Sc2Ti4O11 (Cc) by r²SCAN => shear modulus 79 GPa, Young's modulus 205 GPa
Sr₂HgWO₆ (P2₁/c) by r²SCAN => change of the gap with temperature near 300 K at a fixed lattice, with r2SCAN's phonons -0.399 meV/K